DFT results

A Zn atom (bonded to 3 O; to 4 O without the defect; 2.39 Å from the defect) at an O vacancy (charge +2; the missing O was bonded to 1 Ga and 3 Zn; nearest metals Zn at 2.3 Å, Zn at 2.4 Å, Zn at 2.6 Å, Ga at 3.0 Å and Zn at 3.4 Å) in amorphous InGaZnO_x (In/Ga/Zn molar ratio 2/1/3) was studied in r2SCAN (remark: such values missed their lab check; a learned potential made the glass), where its electric quadrupole interaction constant C_Q(⁶⁷Zn) equals 52.4 MHz and its EFG tensor asymmetry equals 0.42.

A Zn atom (bonded to 4 O at 1.90 to 2.08 Å) in amorphous Ga-Zn oxide (Ga:Zn = 1:2) (defect-free, quenched sample 6) was studied in HSE06 on r2SCAN geometries (remark: such values missed their lab check; a learned potential made the glass), where its electric quadrupole interaction constant C_Q(⁶⁷Zn) equals 23.9 MHz.

A Zn atom (bonded to 4 O at 1.93 to 2.08 Å) in amorphous oxide of In and Zn in the atomic ratio 2:1 (sample 6, generated by quenching, no defect introduced) was studied in r2SCAN (remark: such values missed their lab check; a learned potential made the glass), where its electric quadrupole interaction constant C_Q(⁶⁷Zn) equals -22.0 MHz and its EFG tensor asymmetry equals 0.21.

A Zn atom (bonded to 4 O; 3.77 Å from the defect) at an O vacancy (charge +2; the missing O was bonded to 2 In, 1 Ga and 1 Zn; nearest metals In at 2.3 Å, Zn at 2.5 Å, Ga at 2.8 Å, In at 2.8 Å and Ga at 3.0 Å) in amorphous InGaZnO_x (In/Ga/Zn molar ratio 1/1/2) was studied in r2SCAN (remark: such values missed their lab check; a learned potential made the glass), where its electric quadrupole interaction constant C_Q(⁶⁷Zn) equals -26.3 MHz and its EFG tensor asymmetry equals 0.34.

Within LAK on r2SCAN geometries, a Zn atom (with a share of the trapped electrons; neighbours O at 1.96, 2.02 and 2.06 Å; nearest metal Zn at 2.46 Å; 1.78 Å from the defect) at an O vacancy holding one H (charge -1; as H on metal; the missing O was bonded to 5 Zn; nearest metals Zn at 1.8 Å, Zn at 1.9 Å, Zn at 2.1 Å, Zn at 2.2 Å and Zn at 2.3 Å) in amorphous oxide of In and Zn in the atomic ratio 1:2 (remark: such values missed their lab check; a learned potential made the glass; it may ionize in a larger cell; metals trap two of the electrons, and in HSE06 such forms are almost never as stable as charge +1) is found to have an electric quadrupole interaction constant C_Q(⁶⁷Zn) of -15.4 MHz and an EFG tensor asymmetry of 0.26.

Within r2SCAN, a Zn atom (bonded to 4 O at 1.93 to 2.08 Å) in amorphous oxide of In and Zn in the atomic ratio 1:5 (sample 6, generated by quenching, no defect introduced) (remark: such values missed their lab check; a learned potential made the glass) is found to have an electric quadrupole interaction constant C_Q(⁶⁷Zn) of 30.8 MHz and an EFG tensor asymmetry of 0.70.

Within HSE06 on r2SCAN geometries, a Zn atom (bonded to 4 O; 3.82 Å from the defect) at an O vacancy holding one H (charge -1; as H on metal; the missing O was bonded to 2 Ga and 2 Zn; nearest metals Ga at 1.8 Å, Zn at 2.1 Å, Zn at 2.1 Å, Ga at 2.4 Å and Ga at 3.3 Å) in amorphous oxide of Ga and Zn in the atomic ratio 2:1 (remark: such values missed their lab check; a learned potential made the glass; metals trap two of the electrons; includes a lasting rearrangement of the glass) is found to have an electric quadrupole interaction constant C_Q(⁶⁷Zn) of 9.3 MHz.

Within HSE06 on r2SCAN geometries, a Zn atom (neighbours O at 1.95, 2.03 and 2.09 Å; H at 1.53 Å; nearest metal Zn at 2.96 Å; 1.53 Å from the defect) at an O vacancy with one H 4.2 Å away (charge -1; as H on metal; the missing O was bonded to 2 In and 1 Zn; the metals nearest to the vacant site are In at 1.6 Å, In at 1.8 Å, Zn at 2.2 Å, Zn at 2.6 Å and In at 3.4 Å) in reduced-density amorphous InGaZnO4 (ρ = 5.24 g cm⁻³) (remark: such values missed their lab check; a learned potential made the glass; metals trap two of the electrons, and in HSE06 such forms are almost never as stable as charge +1) is found to have an electric quadrupole interaction constant C_Q(⁶⁷Zn) of -34.5 MHz and an EFG tensor asymmetry of 0.59.

A Zn atom (bonded to 4 O at 1.96 to 2.06 Å) (the 2nd highest in coupling of 3 such) in amorphous oxide of Ga and Zn in the atomic ratio 1:5 (sample 4, generated by quenching, no defect introduced) was studied in HSE06 on r2SCAN geometries (remark: such values missed their lab check; a learned potential made the glass), where its electric quadrupole interaction constant C_Q(⁶⁷Zn) equals 20.2 MHz.

Within HSE06 on r2SCAN geometries, a Zn atom (bonded to 5 O; to 4 O without the defect; 3.70 Å from the defect) at an O vacancy holding one H (charge -1; as H on metal; the missing O was bonded to 3 In and 1 Ga; nearest metals Ga at 1.6 Å, In at 1.8 Å, In at 2.3 Å, In at 2.7 Å and In at 3.4 Å) in amorphous InGaZnO_x (In/Ga/Zn molar ratio 3/1/1) (remark: such values missed their lab check; a learned potential made the glass; metals trap two of the electrons, and in HSE06 such forms are almost never as stable as charge +1) is found to have an electric quadrupole interaction constant C_Q(⁶⁷Zn) of 31.6 MHz.

A Zn atom (bonded to 4 O; 3.50 Å from the defect) at an O vacancy (charge +2; the missing O was bonded to 1 In and 2 Zn; nearest metals Zn at 2.2 Å, In at 2.2 Å, Zn at 2.2 Å, Zn at 2.5 Å and Zn at 2.8 Å) in amorphous In-Zn oxide (In:Zn = 1:3) was studied in HSE06 on r2SCAN geometries (remark: such values missed their lab check; a learned potential made the glass), where its electric quadrupole interaction constant C_Q(⁶⁷Zn) equals 21.5 MHz.

Within r2SCAN, a Zn atom (bonded to 4 O; 2.95 Å from the defect) at an O vacancy (charge +2; the missing O was bonded to 2 Ga and 1 Zn; nearest metals Zn at 2.5 Å, Ga at 2.9 Å, Ga at 2.9 Å, Zn at 2.9 Å and Ga at 3.1 Å) in amorphous oxide of Ga and Zn in the atomic ratio 1:1 (remark: such values missed their lab check; a learned potential made the glass; includes a lasting rearrangement of the glass; the sign means little, as η is near 1) is found to have an electric quadrupole interaction constant C_Q(⁶⁷Zn) of 24.0 MHz and an EFG tensor asymmetry of 0.99.

A Zn atom (bonded to 5 O; to 4 O without the defect; 2.74 Å from the defect) at interstitial H (charge -1; as H on metal; nearest metals Zn at 1.8 Å, Ga at 1.8 Å, Zn at 2.2 Å, Zn at 2.5 Å and Zn at 2.7 Å) in amorphous InGaZnO_x (In/Ga/Zn molar ratio 1/1/4) was studied in LAK on r2SCAN geometries (remark: such values missed their lab check; a learned potential made the glass; usually not the lowest form at this charge), where its electric quadrupole interaction constant C_Q(⁶⁷Zn) equals -19.3 MHz.

A Zn atom (bonded to 5 O; 3.89 Å from the defect) at an O vacancy (charge 0; the missing O was bonded to 1 In, 1 Ga and 1 Zn; nearest metals Zn at 2.1 Å, In at 2.3 Å, Ga at 2.5 Å, Ga at 2.6 Å and Zn at 3.2 Å) in amorphous InGaZnO_x (In/Ga/Zn molar ratio 3/2/1) was studied in HSE06 on r2SCAN geometries (remark: such values missed their lab check; a learned potential made the glass), where its electric quadrupole interaction constant C_Q(⁶⁷Zn) equals -19.1 MHz.

Within r2SCAN, a Zn atom (bonded to 5 O at 1.92 to 2.27 Å) in amorphous InGaZnO_x (In/Ga/Zn molar ratio 2/3/1) (sample 8, generated by quenching, no defect introduced) (remark: such values missed their lab check; a learned potential made the glass; the sign means little, as η is near 1) is found to have an electric quadrupole interaction constant C_Q(⁶⁷Zn) of -9.5 MHz and an EFG tensor asymmetry of 0.97.

Within HSE06 on r2SCAN geometries, a Zn atom (neighbours O at 1.96, 1.96 and 1.98 Å; H at 1.62 Å; nearest metal Zn at 2.69 Å; 1.62 Å from the defect) at an O vacancy holding one H (charge +1; as H on metal; the missing O was bonded to 3 In and 1 Zn; nearest metals Zn at 1.9 Å, In at 2.1 Å, In at 2.2 Å, In at 2.8 Å and Zn at 3.0 Å) in amorphous InGaZnO_x (In/Ga/Zn molar ratio 5/1/3) (remark: such values missed their lab check; a learned potential made the glass; the sign means little, as η is near 1) is found to have an electric quadrupole interaction constant C_Q(⁶⁷Zn) of 12.5 MHz and an EFG tensor asymmetry of 0.96.